1. transition state of the gas-phase ligand metathesis of Sn(CH₃)₄ with AlCl₃ yielding Sn(CH₃)₃Cl and Al(CH₃)Cl₂, singlet path: ωB97X-D3(BJ) breaking tin–carbon bond distance 2.68 Å, MBO of the breaking Sn–C bond 0.32, breaking aluminum–chlorine bond distance 2.18 Å, MBO of the breaking Al–Cl bond 0.88, distance between the Sn and Cl atoms of the bond being made 2.88 Å, Mayer bond order between the bond-forming Sn and Cl atoms 0.29